Crystal & Symmetry & System & Method & Remark & Result \\
\hline
amorphous InGaZnO4 & - & O atom (bonded to 2 In and 1 Zn at 1.97 to 2.10 Å), defect-free, quenched sample 6 & LAK on r2SCAN geometries & such values missed their lab check; a learned potential made the glass & C_Q(¹⁷O) 3.61 MHz \\
gas-phase reaction LaCp2(OtBu) → LaCp2 + OtBu & - & - & PBE0-D3(BJ) & not checked against measurements & BDE at 298 K 457.4 kJ mol⁻¹; ΔS of reaction at T = 298 K and p = 1 bar 144 J/(mol K) \\
clean AlN(10-10) slab & - & N atom (bonded to 2 C and Si, and to Al of the surface; one of 2 alike) of intact adsorbed SiH(NMe2)3, coverage 1.08 per nm² & HSE06 ΔSCF on r2SCAN+rVV10 geometries & not checked against measurements; at best metastable, as a reacted form is lower & N 1s core-level shift (CLS) referenced to N with 2 C and one Si as bonded neighbors in the free tris(dimethylamino)silane (3DMAS) molecule 1.72 eV \\
gas-phase dissociation Ru(Me-amd)(CO)2 → Ru(CO)2 + Me-amd & - & Me-amd: N,N'-dimethylacetamidinato & B2GP-PLYP-D3(BJ)//ωB97X-D3(BJ) & not checked against measurements & energy required to break the bond at T = 0 K 4.03 eV \\
2H-WSe2 & P6_3/mmc & Hf_W defect, in the growth that favours it most, with chemical potentials relative to the elements of -2.79 eV for Hf and 0 eV for W & r2SCAN+rVV10 with HSE06 band edges & not checked against measurements & defect formation energy at the valence band maximum (q = -1) 1.99 eV; defect formation energy at the valence band maximum (q = -2) 2.77 eV; formation energy with the Fermi level at midgap 1.24 eV \\
zinc-blende GaSb & F-43m & interstitial Al & r2SCAN+rVV10 with HSE06 band edges & a lower state may be missing & maximum stable charge state 1 e; lowest stable defect charge state 0.00 e \\
aqueous cleavage of the Si-O bond of Si(OSiH3)2(OH)-OSiH3 (a cluster model of SiO2) by water (helped by NH4⁺) & - & 3 further explicit waters, etchant at 1 mol/L, an alternative to the lowest path found, associative path & ωB97M-V/SMD//B3LYP-D4 & this method missed its lab check & ΔG‡ at 25 °C (maximum rise in G from the reactants or any prior minimum) 99.1 kJ mol⁻¹ \\
ZrO2 & P42/nmc & interstitial Ti & r2SCAN with HSE06 band edges & a lower state may be missing; less sure for a partly filled d or f shell; a charge may not be stable; the host's gap may be too narrow & transition level ε(2+/+) measured from the VBM 4.04 eV; transition level ε(2+/+) measured down from the CBM 1.67 eV; transition level ε(+/0) measured from the VBM 4.22 eV; transition level ε(+/0) measured down from the CBM 1.49 eV \\
HF adsorption on fluorinated monoclinic HfO2(001), bridging F coverage 7.6 nm⁻² & - & coverage 0.95 per nm², reacted: split into F (on Hf) and H (on O), 1 F-H bond opened & r2SCAN+rVV10 & not checked against measurements; one of several forms of this termination; the surface is metastable, as it has a lower form & reactive adsorption energy E_ads vs. gas-phase adsorbate (more negative = stronger binding) -1.67 eV \\
AlCl2I adsorbed on Al/Rh-terminated RhAl(110) & - & - & optB88-vdW//rev-vdW-DF2 & the same calculation in rev-vdW-DF2 missed its lab check on binding energies; a pose with a barely broken bond is lower; some starts fell apart, so it may be short-lived & free energy of adsorption with harmonic vibrational contributions at 200 °C and 10 Pa -1.06 eV; free energy of adsorption with harmonic vibrational contributions at 300 °C and 10 Pa -0.80 eV; free energy of adsorption with harmonic vibrational contributions at 400 °C and 10 Pa -0.55 eV \\
an O vacancy near the interface of amorphous HfO2 on amorphous InGaZn4O7 & - & 0.2 Å into the amorphous HfO2 from interface 1, at a site bonded to 2 Hf + 1 Zn, Fermi level at the VBM of amorphous InGaZn4O7, against O2 molecules & DFT-HSE06 & one site in one model; includes a wider rearrangement of the stack; not converged with the cell's size; not checked against measurements & defect formation energy in charge state +1 1.96 eV \\
gas-phase formation of ZnH(CH3) and CH3SiH2SiH3 from Zn(CH3)2 and Si2H6 via ligand exchange & - & - & CCSD(T)//ωB97X-D3(BJ) & not checked against measurements; its basis overbinds saddles with such heavy atoms, so the barrier is probably too low & Δ‡H at 298 K (singlet PES, referenced to separated reactants) 136.7 kJ mol⁻¹ \\